formula	space group	case	theory	remark	me* [m_0]
SnO	Cmc2₁	at 2 GPa	SCAN	-	0.24
CdZn4O5	I-4m2	-	LAK	-	0.17
Ga₃P₂As	P3m1	+1.5% shear strain between [11-20] and [0001]	GLLB-SC	doubtful	0.20
HfZr₃O₈	Pmm2	+2.4% biaxial strain in the (100) plane	r2SCAN	-	0.92
Al₂ScInN₄	P2/m	+0.8% uniaxial strain along [001]	r2SCAN	doubtful	0.59
Pb₃S₂Se	P3̄m1	-	PBE	doubtful	0.15
ScAlP₂	P3m1	-	PBE	-	0.87
La₂GaYO₆	R3̄	-	WC	doubtful	2.14